Calculated properties

With r²SCAN+rVV10, we obtain for the reaction [C8H17S]* + MoCl5 → Cl* + [C8H17S]MoCl4* at a full inhibitor layer of 1-octanethiol (bound by OctSH → C8H17S* + ½ H2; 6.1 per nm²), less one molecule per cell, on bare W(110) (1.48 nm² cell) a Bader charge on the reacting W atom in the transition state of 0.22 e, a Bader charge on the reacting S atom in the transition state of -0.61 e, a Bader charge on the reacting Mo atom in the transition state of 1.07 e and a Bader charge on the reacting Cl atom in the transition state of -0.63 e.